Computed values

Within r²SCAN, BP (F-43m) with 3.12% of the P atoms replaced by Ge (1.3×10²¹ cm⁻³) (periodically doped with neutral impurities, r2SCAN cell parameters from before doping, excluding SOC) (remark: not checked against measurements) is found to have a dopant scattering potential for holes (rms matrix element times cell volume, between states 0.69 Å⁻¹ apart and 0.43 eV from the band edge) of 73 eV Å³.
Within r2SCAN+rVV10 + harmonic transition-state theory on rescaled r2SCAN geometries and vibrations, diffusion of interstitial Ar in cobalt aluminide [Pm-3m, No. 221] (remark: not checked against measurements; run without spin, though r2SCAN would give the crystal moments; the small cell strains the interstitial, raising its energy; the small cell strains the saddle, raising its energy; most of the impurity would be trapped at vacancies, so a measured diffusivity would be lower) is found to have a log10 of the diffusivity in m²/s (100 °C) of -10.5, a log10 of the diffusivity in m²/s (400 °C) of -9.0, a log10 of the diffusivity in m²/s (800 °C) of -8.3, an activation energy of diffusion (Arrhenius slope at 400 °C) of 0.25 eV and a log10 of the diffusion prefactor D0 in m²/s (400 °C) of -7.1.
splitting of SiH(CH₃)₃* into SiH(CH₃)₂* and CH₃* on the (111) face of iridium with preadsorbed chlorine at 7.8 × 10¹⁴ cm⁻² (surface cell area 1.03 nm²) was studied in harmonic transition-state theory on RPBE//rev-vdW-DF2 (remark: the saddle has no imaginary mode on a rigid slab; the layer rearranges into a higher form than its reference, and a lower one may exist; the search may have missed a lower arrangement of the layer; the saddle is mainly another motion than the bond's breaking; may be too fast, as any rise to the separated fragments isn't counted; the reactant is unbound in this method, so this means little), where its log10 of the forward rate constant in s⁻¹ (200 °C) equals -31.0, its log10 of the forward rate constant in s⁻¹ (300 °C) equals -23.8 and its log10 of the forward rate constant in s⁻¹ (400 °C) equals -18.7.
Within PBEsol on r2SCAN+rVV10 geometries, a zero-bias MIM junction of FE Hf₀.₅Zr₀.₅O₂(001) (Pca2_1) with W(110) on both sides (8 cation planes thick, ordered alloy, bcc W strained to fit the film, abrupt single-domain model, polarization counted from cubic fluorite, with Sr in place of all the outermost cations and 1 O removed for each outermost cation at its top interface, polarized toward the top interface) (remark: not checked against measurements; the film became distorted at an interface) is found to have an out-of-plane electric field in the film (negative if it opposes the polarization) of 3.9 MV/cm.